Computed values

1. MoCdF6 (R-3, rhombohedral): DFT-PBEsol (remark: doubtful: two programs disagree under PBEsol) volume 15.5 Å3/atom
2. SnCdAg2Se3S (Pm, monoclinic): HISS (remark: doubtful: this method may have relaxed the cell to another structure than the given one) volume 27.7 Å3/atom
3. HgCd2SeTe2 (P1, triclinic): r²SCAN+D3(BJ) volume 32.5 Å3/atom
4. Mg5S4Te (I-4m2), +0.75% biaxial strain in the (001) plane: DFT (r2SCAN) volume 24.7 Å3/atom
5. In2S2Se (R-3m, rhombohedral): DFT (LDA) volume 22.0 Å3/atom
6. KRb2TeH (P4/mmm, tetragonal), +1% uniaxial strain along [100]: r²SCAN+D3(BJ)-ATM volume 33.1 Å3/atom
7. TaCa2NaO5 (Immm, orthorhombic): hybrid DFT (HSE06) volume 14.0 Å3/atom
8. SnSr2BaN (P4/mmm, tetragonal): r²SCAN-L volume 30.1 Å3/atom